## Nb13Ru3 in Amm2
DFT-r2SCAN results
DOS at the Fermi level: 0.62 per eV per atom

## C6H11N7O4 in P-1
r2SCAN+rVV10 results
⟨V_Bader⟩(C): 5.3 Å^3
⟨V_Bader⟩(H): 2.5 Å^3
⟨V_Bader⟩(O): 17.6 Å^3
⟨V_Bader⟩(N): 14.8 Å^3